{"compound": "Si(100)-(2×1), with one H on each dimer atom", "system": "etch step (*Ge)2(*SiH)SiF + HF(g) → (*Ge)(*SiH)SiF2 + *GeH (HF breaking the Si-Ge back bond; Ge in place of two of the site's Si neighbours), 1.18 nm² cell", "method": "transition-state theory on RPBE//r2SCAN+rVV10", "remark": "r2SCAN+rVV10 missed its lab check on barriers", "log10(rate/s⁻¹) per free site, from the gas at 1 Torr and 25 °C": -20.7, "log10(rate/s⁻¹) per free site, from the gas at 1 Torr and 250 °C": -10.6, "log10(rate/s⁻¹) per free site, from the gas at 1 Torr and 600 °C": -5.0}
{"compound": "hydroxylated α-cristobalite SiO2(101) (4.9 OH/nm², single silanols)", "system": "etch step (*O)2SiF2 + FNO(g) → (*O)SiF3 + *ONO (FNO breaking the Si-O back bond; once the site has reacted with 1 HF), 1.63 nm² cell", "method": "transition-state theory on r2SCAN+rVV10", "remark": "this method missed its lab check on barriers; a lower path may exist", "log10(r/s⁻¹) for barrier crossing per vacant site from the gas at 1 Torr and 25 °C": -1.1, "log10(r/s⁻¹) for barrier crossing per vacant site from the gas at 1 Torr and 250 °C": -0.1, "log10(r/s⁻¹) for barrier crossing per vacant site from the gas at 1 Torr and 600 °C": 0.6, "log10 of the rate constant in s⁻¹ for passage from the adsorbed state through the TS at 25 °C": 1.5, "log10 of the rate constant in s⁻¹ for passage from the adsorbed state through the TS at 250 °C": 5.8, "log10 of the rate constant in s⁻¹ for passage from the adsorbed state through the TS at 600 °C": 8.0}